Relaxed structures from a DFT study of HBr adsorbed on fluorinated monoclinic ZrO2(001), with 7.5 bridging F per nm²

They can include metastable forms and reference structures, such as a clean host or a free molecule. Learned potentials proposed many of the starting structures, and made any amorphous part.

A slab (BrF16HO56Zr32), relaxed in r2SCAN+rVV10 with the first 28 atoms held:
106
Lattice="10.2553 0 0 0 10.4642 0 0 0 27" pbc="T T F"
F 4.083 1.177 5
F 9.21 1.177 5.001
F 4.082 6.41 5.001
F 9.21 6.41 5
O 4.286 3.775 5.25
O 9.414 3.775 5.249
O 4.287 9.007 5.25
O 9.413 9.007 5.25
F 1.43 0.992 5.605
F 6.557 0.99 5.606
F 1.429 6.222 5.605
F 6.558 6.223 5.606
Zr 3.063 4.962 6.159
Zr 8.192 4.962 6.159
Zr 3.063 10.194 6.159
Zr 8.191 10.194 6.16
Zr 0.015 2.413 6.381
Zr 5.142 2.413 6.381
Zr 0.015 7.645 6.381
Zr 5.143 7.645 6.382
O 1.687 3.578 6.772
O 6.816 3.578 6.772
O 1.687 8.81 6.772
O 6.815 8.811 6.773
O 3.662 1.249 7.48
O 8.789 1.249 7.48
O 3.662 6.481 7.479
O 8.79 6.48 7.48
O 4.07 3.92 7.796
O 9.2 3.918 7.795
O 4.072 9.151 7.796
O 9.198 9.151 7.799
O 0.893 1.597 8.275
O 6.022 1.599 8.277
O 0.894 6.829 8.276
O 6.02 6.832 8.277
Zr 2.492 2.8 8.702
Zr 7.621 2.802 8.704
Zr 2.494 8.032 8.703
Zr 7.618 8.035 8.707
Zr 4.771 0.228 9.135
Zr 9.893 0.229 9.134
Zr 4.763 5.462 9.133
Zr 9.893 5.461 9.132
O 1.282 4.237 9.499
O 6.412 4.244 9.495
O 1.288 9.475 9.492
O 6.417 9.475 9.505
O 3.201 1.335 10.087
O 8.325 1.334 10.092
O 3.198 6.567 10.087
O 8.326 6.568 10.087
O 3.649 3.887 10.39
O 8.78 3.885 10.388
O 3.658 9.116 10.39
O 8.783 9.12 10.401
O 0.439 0.974 10.98
O 5.565 0.974 10.988
O 0.434 6.205 10.983
O 5.567 6.211 10.982
Zr 2.083 4.985 11.347
Zr 7.219 4.995 11.339
Zr 2.09 10.217 11.34
Zr 7.224 10.229 11.36
Zr 4.345 2.419 11.769
Zr 9.484 2.416 11.776
Zr 4.363 7.656 11.776
Zr 9.486 7.656 11.776
O 0.836 3.61 12.196
O 5.959 3.616 12.179
O 0.856 8.823 12.173
O 5.983 8.838 12.195
O 2.76 1.295 12.691
O 7.899 1.311 12.709
O 2.779 6.528 12.69
O 7.898 6.543 12.693
O 3.195 3.964 12.996
O 8.321 3.982 12.983
O 3.21 9.199 12.985
O 8.345 9.224 13.016
O 0.011 1.658 13.7
O 5.133 1.671 13.697
O 0.024 6.882 13.71
O 5.148 6.899 13.723
Zr 1.7 2.792 14.102
Zr 6.813 2.815 14.062
Zr 1.715 8.023 14.078
Zr 6.843 8.034 14.095
Zr 3.785 0.264 14.32
Zr 3.777 5.499 14.327
Zr 8.908 5.499 14.325
Zr 8.912 0.281 14.384
F 0.306 4.254 14.842
F 5.44 4.26 14.847
F 0.309 9.447 14.797
F 5.441 9.489 14.844
O 7.571 1.435 15.248
O 2.583 1.455 15.248
O 2.557 6.68 15.248
O 7.681 6.671 15.25
F 2.772 4.04 15.477
F 7.922 4.008 15.47
F 2.768 9.274 15.465
F 7.903 9.262 15.498
H 8.668 1.775 16.738
Br 10.015 1.343 17.066

A slab (BrF16HO56Zr32), relaxed in r2SCAN+rVV10 with the first 28 atoms held:
106
Lattice="10.2553 0 0 0 10.4642 0 0 0 27" pbc="T T F"
F 4.083 1.177 5
F 9.21 1.177 5.001
F 4.082 6.41 5.001
F 9.21 6.41 5
O 4.286 3.775 5.25
O 9.414 3.775 5.249
O 4.287 9.007 5.25
O 9.413 9.007 5.25
F 1.43 0.992 5.605
F 6.557 0.99 5.606
F 1.429 6.222 5.605
F 6.558 6.223 5.606
Zr 3.063 4.962 6.159
Zr 8.192 4.962 6.159
Zr 3.063 10.194 6.159
Zr 8.191 10.194 6.16
Zr 0.015 2.413 6.381
Zr 5.142 2.413 6.381
Zr 0.015 7.645 6.381
Zr 5.143 7.645 6.382
O 1.687 3.578 6.772
O 6.816 3.578 6.772
O 1.687 8.81 6.772
O 6.815 8.811 6.773
O 3.662 1.249 7.48
O 8.789 1.249 7.48
O 3.662 6.481 7.479
O 8.79 6.48 7.48
O 4.075 3.92 7.798
O 9.197 3.918 7.8
O 4.071 9.151 7.791
O 9.2 9.15 7.792
O 0.894 1.598 8.275
O 6.019 1.601 8.275
O 0.893 6.83 8.274
O 6.02 6.83 8.285
Zr 2.495 2.801 8.701
Zr 7.614 2.808 8.711
Zr 2.493 8.029 8.698
Zr 7.622 8.035 8.702
Zr 4.766 0.227 9.125
Zr 9.887 0.232 9.131
Zr 4.78 5.454 9.147
Zr 9.893 5.46 9.131
O 6.423 4.244 9.518
O 1.292 4.25 9.484
O 1.277 9.467 9.495
O 6.41 9.473 9.491
O 3.198 1.329 10.082
O 8.321 1.339 10.089
O 3.198 6.566 10.099
O 8.323 6.564 10.093
O 3.656 3.879 10.389
O 8.79 3.894 10.408
O 3.646 9.116 10.376
O 8.774 9.113 10.377
O 0.427 0.969 10.977
O 5.571 0.978 10.972
O 0.44 6.204 10.975
O 5.554 6.193 11.012
Zr 2.081 4.984 11.334
Zr 2.084 10.234 11.322
Zr 7.218 10.219 11.336
Zr 7.246 5.003 11.397
Zr 4.381 2.418 11.768
Zr 9.481 2.435 11.783
Zr 4.333 7.65 11.766
Zr 9.45 7.627 11.769
O 0.895 3.552 12.148
O 5.988 3.611 12.202
O 0.822 8.849 12.198
O 5.936 8.848 12.173
O 2.792 1.296 12.678
O 7.895 1.311 12.691
O 2.736 6.522 12.735
O 7.884 6.568 12.705
O 3.236 3.966 12.981
O 8.367 3.995 13.039
O 3.171 9.201 12.962
O 8.313 9.216 12.962
O 0.033 1.619 13.696
O 5.152 1.663 13.713
O 0.002 6.898 13.664
O 5.067 6.916 13.715
Zr 1.633 8.071 14.017
Zr 1.714 2.749 14.067
Zr 6.878 2.796 14.085
Zr 6.806 8.029 14.064
Zr 3.794 0.253 14.312
Zr 8.893 0.253 14.319
Zr 3.826 5.427 14.287
Zr 8.924 5.555 14.562
F 0.338 4.142 14.74
F 5.446 4.252 14.825
F 0.321 9.503 14.818
F 5.435 9.489 14.851
O 2.565 1.408 15.242
O 7.672 1.413 15.246
O 7.431 6.607 15.216
O 2.518 6.6 15.319
F 2.777 9.188 15.416
F 7.933 9.207 15.437
F 2.801 4.027 15.461
F 7.887 3.984 15.518
H 1.866 6.287 16.004
Br 10.121 6.338 16.847

A slab (BrF16HO56Zr32), relaxed in r2SCAN+rVV10 with the first 28 atoms held:
106
Lattice="10.2553 0 0 0 10.4642 0 0 0 27" pbc="T T F"
F 4.083 1.177 5
F 9.21 1.177 5.001
F 4.082 6.41 5.001
F 9.21 6.41 5
O 4.286 3.775 5.25
O 9.414 3.775 5.249
O 4.287 9.007 5.25
O 9.413 9.007 5.25
F 1.43 0.992 5.605
F 6.557 0.99 5.606
F 1.429 6.222 5.605
F 6.558 6.223 5.606
Zr 3.063 4.962 6.159
Zr 8.192 4.962 6.159
Zr 3.063 10.194 6.159
Zr 8.191 10.194 6.16
Zr 0.015 2.413 6.381
Zr 5.142 2.413 6.381
Zr 0.015 7.645 6.381
Zr 5.143 7.645 6.382
O 1.687 3.578 6.772
O 6.816 3.578 6.772
O 1.687 8.81 6.772
O 6.815 8.811 6.773
O 3.662 1.249 7.48
O 8.789 1.249 7.48
O 3.662 6.481 7.479
O 8.79 6.48 7.48
O 4.069 3.919 7.799
O 9.201 3.918 7.796
O 4.071 9.151 7.796
O 9.199 9.151 7.796
O 0.892 1.599 8.277
O 6.021 1.597 8.277
O 0.894 6.83 8.278
O 6.02 6.83 8.276
Zr 2.49 2.802 8.707
Zr 7.622 2.8 8.703
Zr 2.493 8.034 8.705
Zr 7.62 8.032 8.702
Zr 4.765 0.229 9.133
Zr 9.891 0.23 9.133
Zr 4.766 5.461 9.133
Zr 9.899 5.459 9.136
O 1.289 4.242 9.505
O 6.415 4.243 9.493
O 1.285 9.476 9.495
O 6.409 9.47 9.499
O 3.197 1.336 10.088
O 8.326 1.335 10.088
O 3.198 6.566 10.09
O 8.328 6.567 10.087
O 3.655 3.887 10.401
O 8.785 3.884 10.39
O 3.652 9.117 10.389
O 8.776 9.119 10.389
O 0.439 0.979 10.983
O 5.56 0.973 10.985
O 0.437 6.204 10.989
O 5.566 6.205 10.981
Zr 7.216 4.985 11.341
Zr 2.091 10.225 11.34
Zr 7.211 10.219 11.346
Zr 2.097 4.996 11.361
Zr 4.356 2.425 11.777
Zr 9.491 2.424 11.775
Zr 4.356 7.648 11.775
Zr 9.473 7.651 11.768
O 0.854 3.606 12.196
O 5.983 3.591 12.176
O 0.832 8.846 12.178
O 5.965 8.842 12.195
O 2.77 1.311 12.694
O 7.906 1.297 12.69
O 2.771 6.545 12.702
O 7.887 6.528 12.69
O 3.215 3.991 13.017
O 8.336 3.967 12.986
O 3.193 9.214 12.984
O 8.323 9.198 12.993
O 5.15 1.649 13.714
O 0.02 1.666 13.724
O 5.136 6.894 13.701
O 10.254 6.905 13.7
Zr 1.717 2.801 14.095
Zr 6.841 2.789 14.079
Zr 1.687 8.039 14.066
Zr 6.829 8.025 14.095
Zr 3.779 0.264 14.325
Zr 8.906 0.265 14.326
Zr 8.91 5.494 14.32
Zr 3.777 5.518 14.388
F 5.44 4.216 14.804
F 0.314 4.257 14.844
F 0.317 9.493 14.848
F 5.438 9.485 14.846
O 7.684 1.443 15.248
O 2.438 6.655 15.238
O 7.697 6.677 15.248
O 2.55 1.434 15.25
F 2.779 4.023 15.501
F 7.899 4.037 15.469
F 2.803 9.234 15.476
F 7.905 9.265 15.475
Br 4.995 6.52 17.049
H 3.708 7.137 17.118

A slab (BrF16HO56Zr32), relaxed in r2SCAN+rVV10 with the first 28 atoms held:
106
Lattice="10.2553 0 0 0 10.4642 0 0 0 27" pbc="T T F"
F 4.083 1.177 5
F 9.21 1.177 5.001
F 4.082 6.41 5.001
F 9.21 6.41 5
O 4.286 3.775 5.25
O 9.414 3.775 5.249
O 4.287 9.007 5.25
O 9.413 9.007 5.25
F 1.43 0.992 5.605
F 6.557 0.99 5.606
F 1.429 6.222 5.605
F 6.558 6.223 5.606
Zr 3.063 4.962 6.159
Zr 8.192 4.962 6.159
Zr 3.063 10.194 6.159
Zr 8.191 10.194 6.16
Zr 0.015 2.413 6.381
Zr 5.142 2.413 6.381
Zr 0.015 7.645 6.381
Zr 5.143 7.645 6.382
O 1.687 3.578 6.772
O 6.816 3.578 6.772
O 1.687 8.81 6.772
O 6.815 8.811 6.773
O 3.662 1.249 7.48
O 8.789 1.249 7.48
O 3.662 6.481 7.479
O 8.79 6.48 7.48
O 4.072 3.916 7.791
O 9.198 3.919 7.794
O 4.066 9.151 7.801
O 9.205 9.151 7.795
O 0.899 1.595 8.276
O 6.018 1.598 8.275
O 0.891 6.832 8.274
O 6.024 6.829 8.273
Zr 2.496 2.802 8.705
Zr 7.618 2.798 8.696
Zr 2.484 8.04 8.708
Zr 7.624 8.033 8.701
Zr 4.763 0.229 9.137
Zr 9.91 0.224 9.139
Zr 4.769 5.46 9.127
Zr 9.884 5.465 9.13
O 1.28 4.242 9.489
O 6.407 4.234 9.495
O 1.295 9.476 9.522
O 6.415 9.478 9.48
O 3.19 1.333 10.121
O 8.332 1.334 10.085
O 3.195 6.569 10.083
O 8.324 6.567 10.087
O 3.651 3.879 10.373
O 8.767 3.889 10.385
O 3.654 9.125 10.408
O 8.79 9.115 10.382
O 0.444 0.98 10.992
O 5.567 0.97 10.972
O 0.448 6.223 10.964
O 5.553 6.197 10.977
Zr 2.105 5.015 11.307
Zr 7.194 4.975 11.348
Zr 7.216 10.207 11.333
Zr 2.109 10.235 11.395
Zr 4.352 2.399 11.787
Zr 9.439 2.407 11.752
Zr 4.356 7.663 11.778
Zr 9.496 7.653 11.772
O 6.002 8.799 12.15
O 0.801 3.65 12.17
O 5.945 3.603 12.198
O 0.866 8.838 12.199
O 7.877 1.277 12.682
O 2.772 6.547 12.687
O 7.911 6.514 12.682
O 2.744 1.328 12.801
O 3.18 3.995 12.942
O 8.303 3.943 12.998
O 3.246 9.227 13.036
O 8.348 9.185 12.968
O 0 1.675 13.649
O 5.146 1.617 13.657
O 5.165 6.848 13.692
O 0.025 6.888 13.711
Zr 1.635 2.871 13.958
Zr 6.819 2.772 14.129
Zr 1.73 8.027 14.088
Zr 6.86 8 14.058
Zr 8.927 0.251 14.305
Zr 3.788 5.49 14.314
Zr 8.898 5.491 14.319
Zr 3.856 0.281 14.505
F 5.425 9.371 14.734
F 5.411 4.225 14.843
F 0.298 4.258 14.84
F 0.31 9.476 14.832
O 7.777 1.474 15.237
O 2.558 6.642 15.241
O 7.698 6.679 15.246
O 2.229 1.389 15.318
F 2.764 3.934 15.4
F 7.876 9.281 15.432
F 7.882 4.054 15.476
F 2.743 9.241 15.502
H 2.487 1.621 16.226
Br 4.823 1.11 16.824
